Calculated properties

* RaBiSbO6 (space group C2): DFT-r2SCAN formation energy referenced to the P-31m phases of RaBi2O6 and RaSb2O6 4.033 meV per atom